First-principles data

melt-quenched amorphous Si0.69Al0.31O1.845 | HSE06 (remark: a learned potential made the glass) | calculated Eg including tail states: 5.874 eV